Calculated properties

Crystal  Symmetry  System  Functional  Remark  Result
diamond (C)  -  Cl on a lattice site, charge -1, spin 1, about C2v symmetry, nucleus: C with 4 C at 1.53 to 1.59 Å, 3.7 Å from the atom with the most spin, mean of 2 alike  PBEsol on HSE06 geometries  -  A<sub>iso</sub>(¹³C) 18.3 MHz; dipolar part of the ¹³C hyperfine interaction, (A∥ − A<sub>iso</sub>)/2 0.52 MHz; atomic spin population (Voronoi partitioning) 0.015 electrons
4H-SiC  -  C-site O, 4H polytype, charge +1, spin 1/2, on the hexagonal site of C, about Cs symmetry, nucleus: C with 4 Si at 1.88 to 1.90 Å, 4.59 Å from the atom with the most spin, mean of 2 alike  hybrid DFT (HSE06)  -  A<sub>iso</sub>(¹³C) 18.4 MHz; dipolar part of the ¹³C hyperfine interaction, (A∥ − A<sub>iso</sub>)/2 0.99 MHz; atomic spin population (Voronoi partitioning) 0.012 electrons; s-projected spin magnetization within the atom's PAW sphere 0.003 electrons; p-orbital spin population in the atom's PAW sphere 0.005 electrons
diamond cubic Si  -  defect pair of C at an interstitial site and Zn on a lattice site, charge -1, spin 1/2, about C2v symmetry, nucleus: C with 2 Si at 1.79 to 1.80 Å and 1 Zn at 1.94 Å, part of the defect and with the most spin  r²SCAN on HSE06 geometries  a lower, rearranged state exists; in a test radical the isotropic part was over 25% off the all-electron value  A<sub>iso</sub>(¹³C) 108 MHz; dipolar part of the ¹³C hyperfine interaction, (A∥ − A<sub>iso</sub>)/2 50.3 MHz
alpha-quartz SiO2  P3221  C on Si's site next to a vacancy of Si, charge -3, spin 1/2, about C1 symmetry, nucleus: C with 3 O at 1.20 to 1.35 Å, part of the defect, 6.07 Å from the atom with the most spin  r²SCAN on HSE06 geometries  HSE06, which gave the structure, may spread the hole too far; in a test radical the isotropic part was over 25% off the all-electron value  A<sub>iso</sub>(¹³C) 0.00 MHz; dipolar part of the ¹³C hyperfine interaction, (A∥ − A<sub>iso</sub>)/2 0.06 MHz
β-Si<sub>3</sub>N<sub>4</sub>  P6<sub>3</sub>/m  defect pair of H at an interstitial site and N-site C, charge -1, spin 1/2, on the N site with 3 Si at a mean 1.74 Å, about Cs symmetry, nucleus: C with 1 H at 1.11 Å and 3 Si at 1.82 Å, part of the defect, 3.66 Å from the atom with the most spin  r²SCAN on HSE06 geometries  this charge is never the stable one; in a test radical the isotropic part was over 25% off the all-electron value  A<sub>iso</sub>(¹³C) 0.82 MHz; dipolar part of the ¹³C hyperfine interaction, (A∥ − A<sub>iso</sub>)/2 0.45 MHz